{"compound": "one Nb atom on free-standing monolayer h-BN with a four-atom hole (one B and its three neighbours)", "system": "where it lands", "method": "r2SCAN+rVV10", "Bader charge of Nb [e]": 0.81, "atomic moment of niobium by Hirshfeld analysis [Bohr magnetons]": 3.01, "spin moment of the whole cell (N↑ − N↓) [Bohr magnetons]": 5, "closest Nb–B distance [Å]": 2.44}